We ran PBEsol ΔSCF on r2SCAN+rVV10 geometries on an F atom (in F6W; bonded to W, and to Zn of the surface; one of 3 alike) of reacted WF6 (split into F5W (on O and Zn) and F (on Zn)) on fluorinated wurtzite ZnO(10-10) slab, 11.9 F per nm² (coverage 0.75 per nm²) (remark: its lab check passed, but had no case like this; the surface is metastable, as it has a lower form; other products may be lower) and found that its F 1s BE (vs. E<sub>vac</sub> of the adsorbate-free surface, one-point calibration to experiment) is 691.84 eV.